compound & system & theory & remark & result \\
\hline
bare α-Al2O3(0001) & O atom (bonded to C, and to Al of the surface; accepting an H bond from O) of intact adsorbed acetylacetone (enol), coverage 0.73 per nm² & HSE06 ΔSCF on r2SCAN+rVV10 geometries & at best metastable, as a reacted form is lower; less sure, as electrons probably drifted into a level that the hole pulls down & O 1s BE (vs. E_vac of the adsorbate-free surface, one-point calibration to experiment) 538.05 eV; O 1s CLS relative to the substrate component 2.81 eV \\
a-SiO2 with OH coverage of 4.1 nm⁻² & O atom (in C3H9O3Si; bonded to C and Si; accepting an H bond from O) of the adsorbed product of the step O-H* + SiPh(OMe)3 → O-Si(OMe)3* + C6H6, areal coverage of 0.69 per square nanometer & r2SCAN ΔSCF on r2SCAN+rVV10 geometries & its lab check passed, but had no case like this; one small patch, and a learned potential made the glass; the surface is metastable, as it has a lower form; the product may have lower forms & O 1s BE (vs. E_vac of the adsorbate-free surface, one-point calibration to experiment) 538.53 eV; O 1s CLS relative to the substrate component 0.33 eV; O 1s initial-state shift vs. the substrate line 0.13 eV; core-hole screening contribution to the O 1s BE shift relative to the substrate signal 0.20 eV \\
hydroxylated monoclinic HfO2(-111), with 2.3 terminal OH and 2.3 bridging OH per nm² & O atom (in C6H15O3Si; bonded to C and Si, and to Hf of the surface; one of 2 alike) of the adsorbed product of the step O-H* + Si(OEt)4 → O-Si(OEt)3* + EtOH, coverage 0.76 per nm² & r2SCAN ΔSCF on r2SCAN+rVV10 geometries & its lab check passed, but had no case like this; the product may have lower forms & O 1s BE (vs. E_vac of the adsorbate-free surface, one-point calibration to experiment) 537.22 eV; O 1s CLS relative to the substrate component 2.01 eV; O 1s initial-state shift vs. the substrate line 1.03 eV; core-hole screening contribution to the O 1s BE shift relative to the substrate signal 0.98 eV \\
a-InGaZnO4 with OH coverage of 6.9 nm⁻² & surface O atom (bonded to H and 2 Zn, and to Mg of the adsorbate; 1.8 Å below the adsorbate-free surface's top heavy atom) beside the adsorbed product of the step O-H* + O-Mg(C5H5)* → (O)2Mg* + CpH (earlier: MgCp2 binds at O-H and loses Cp as CpH), areal coverage of 0.86 per square nanometer & HSE06 ΔSCF on r2SCAN+rVV10 geometries & its lab check passed, but had no case like this; one small patch, and a learned potential made the glass; the surface is metastable, as it has a lower form; the product may have lower forms & O 1s BE (vs. E_vac of the adsorbate-free surface, one-point calibration to experiment) 537.18 eV; O 1s CLS relative to the substrate component 2.65 eV \\